Computed values

crystal, space group, case, method, remark, result
S diffusion along the Σ5 (001) twist grain boundary in fcc Rh, -, -, GGA-PBEsol, the same calculation in r2SCAN missed its lab check, "ΔE_seg (reference: most stable solute site in bulk Rh, negative = segregation favored) -1.33 eV"
decomposition of Al(CH3)2Cl* to Al(CH3)2* + Cl* on the Al/Ni termination of NiAl(110) in the presence of preadsorbed aluminum (12.8 atoms/nm²), -, 0.94 nm² cell, r2SCAN+rVV10//rev-vdW-DF2, this method puts whole depositions too far uphill; an adsorbed state may be short-lived; the surface itself rearranges, ΔE_rxn (species adsorbed separately) 0.29 eV
Ti at the fcc Cu Σ7 (111) twist GB, -, "substituting for Cu, 0.86 solute atoms per nm²", PBEsol + Landauer transport, the same calculation in r2SCAN missed its lab check on pure metals' clean boundaries; the solute changed the boundary's structure; may not be converged, impurity-induced excess boundary resistance (resistance × area) 0.079 fΩ m²; area-normalized resistance 0.185 fΩ m²; average reflection probability R 17.1 %; areal Landauer conductance 0.9247 ×10¹⁵ S/m²
"gallium zinc oxide (amorphous, 1 Ga per 1 Zn)", -, "Zn atom (bonded to 5 O at 2.00 to 2.13 Å), defect-free, quenched sample 5", r2SCAN with semicore states, such values missed their lab check; a learned potential made the glass, ⁶⁷Zn quadrupole coupling constant (C_Q) 26.2 MHz
amorphous In-Zn oxide (In:Zn = 1:2), -, "12 O atoms (those within 4 Å of the defect) at interstitial H (charge -1; as H on metal; nearest metals Zn at 1.8 Å, In at 2.0 Å, In at 2.1 Å, Zn at 2.9 Å and Zn at 2.9 Å)", r²SCAN, "not checked against measurements; a learned potential made the glass; usually not the lowest form at this charge; includes a lasting rearrangement of the glass; without the cell's charged background, about 0.2 eV higher per unit of positive charge", "mean O 1s ΔBE (initial state, same atoms, defective minus defect-free) -0.02 eV"
6-atom niobium cluster on an unsupported MoS2 monolayer with one out of 16 upper-layer S atoms missing, -, unreacted with the surface, r2SCAN+rVV10, this method missed its lab check; rests on an intact structure that is metastable against reacting with the surface; the flat form isn't level, ΔE(upright or heaped − flat-lying) -1.44 eV
IrSi, Pnma, "Br diffusing interstitially, at rest Br takes a site of Si and pushes that atom out", r²SCAN, "not checked against measurements; the lowest interstitial has a host atom off its site, which may take a high barrier to reach; the small cell strains the interstitial, raising its energy; the small cell strains the saddle, raising its energy", migration energy E_m along [010] excluding zero-point energy 1.53 eV; [010] migration barrier ΔE_mig including zero-point vibrational energy (ZPVE) 1.52 eV
low-density a-InGaZnO4 (ρ = 4.75 g/cm³), -, "O atom (neighbours Zn at 1.98 Å (which has 4 O), Zn at 1.99 Å (4 O), Zn at 2.02 Å (4 O), In at 2.07 Å (5 O)), defect-free, quenched sample 5, 1 eV broadening, energy scale calibrated to ZnO's measured peak", LAK with a full core hole on r2SCAN geometries, not checked against measurements; a learned potential made the glass, O K-edge absorption cross section at the 1st of 2 peaks 1.25 Mb; X-ray absorption cross-section σ at the 2nd of 2 O K-edge peaks 0.53 Mb
amorphous HfO2 with 6.7 F atoms/nm², -, "surface O atom (bonded to Hf, and to Mo of the adsorbate; 2.5 Å below the adsorbate-free surface's top heavy atom) beside intact adsorbed MoF6, coverage 0.84 per nm²", r2SCAN on r2SCAN+rVV10 geometries, "one small patch, and a learned potential made the glass; the surface is metastable, as it has a lower form; a bond of the surface opens", ground-state Bader charge of O -0.97 e
protonolysis reaction RuCl4(g) + HI(g) → RuCl3I(g) + HCl(g), -, -, ωB97X-D3(BJ), -, newly formed H–Cl bond distance in product 2 1.28 angstrom; Mayer bond order between the newly bonded H and Cl atoms in the second product 0.99
SiH4 adsorbed on Mo(321) with an Si precoverage of 5.4 nm⁻², -, 1.11 nm² cell, rev-vdW-DF2, an adsorbed state may be short-lived; it may split as it lands, "shortest Si-Mo distance (adsorbate Si, surface Mo) 2.58 angstrom; shortest H-Mo distance (adsorbate H, surface Mo) 1.83 angstrom; longest Si-H bond length in the adsorbate 1.76 angstrom"
amorphous indium gallium zinc oxide with an atomic ratio of In:Ga:Zn = 4:1:1, -, "O atom (bonded to 2 In and 1 Ga; 3.31 Å from the defect) at an O vacancy with one H 3.7 Å away (charge -1; as H on metal; the missing O was bonded to 4 In; the metals nearest to the vacant site are Ga at 1.7 Å, In at 1.7 Å, In at 1.8 Å, In at 3.2 Å and Zn at 3.6 Å)", r²SCAN, "such values missed their lab check; a learned potential made the glass; it may ionize in a larger cell; metals trap two of the electrons, and in HSE06 such forms are almost never as stable as charge +1", C_Q(¹⁷O) 4.19 MHz; η (EFG) 0.23
solution-phase equilibrium [Ru(C2O4)2(H2O)2]⁻ ⇄ [Ru(C2O4)2(OH)(H2O)]²⁻ + H⁺ (solvent: water), -, "ligand, in any protonation state: oxalate", PBE0-D3(BJ)/SMD//B3LYP-D4 with no outer waters and a literature proton hydration energy, the same calculation in ωB97M-V/SMD missed its lab check; the method's mean absolute error on like measurements is 4.1 log units, pKa value at 25 °C 5.9
conversion of adsorbed Pt(CH3)2(CO)2 and adsorbed hydrogen into adsorbed Pt(CH3)(CO)2 and adsorbed CH4 on Pt(111), -, -, harmonic transition-state theory on rev-vdW-DF2, this method missed its lab check on barriers; a ligand is bound by another atom than usual, "log10 of the reverse rate constant in s⁻¹ at 300 °C, per site at unit coverages 3.4"
InGaZnO4 (R3m) with W on 6.25% of the Ga sites (7.7×10²⁰ cm⁻³), -, "crystal with Ga and Zn in separate layers, periodic array of neutral dopants, at the undoped r2SCAN lattice, site symmetry 3m, no spin-orbit coupling", TASK on r2SCAN geometries, "the same calculation in HSE06 missed its lab check; another form is close in energy, and other methods may prefer it", E_F − E_V 3.586 eV; absorption-edge blueshift 0.914 eV; conduction-electron optical mass m_opt 0.408 m0; ω_p (unscreened) 1.61 eV
diamond cubic Si, Fd-3m, "complex formed by In on a lattice site and an interstitial C atom, net spin 1 μB at charge 0 and 0 μB at charge -1", HISS + one-dimensional multiphonon theory with HSE06 coupling, "from an extrapolated curve; other routes probably dominate; such values missed their lab check badly, and real capture can be far faster", "direct NMP hole capture cross section, 300 K, charge state -1 3e-24 cm²"